Computed values

## Al₂AuCuO₄ (P6̄m2, hexagonal)
r²SCAN results
piezoelectric stress coefficient e33 maximized over crystal orientation: 0.05 C m⁻²
longitudinal d_max: 0.2 pC/N
maximum shear piezoelectric response d_shear: 0.5 pC/N
hydrostatic d coefficient magnitude: 0.0 pC/N
max. longitudinal piezo voltage constant g: 2.2 mV m/N
(k_t²)_max: 0.0 %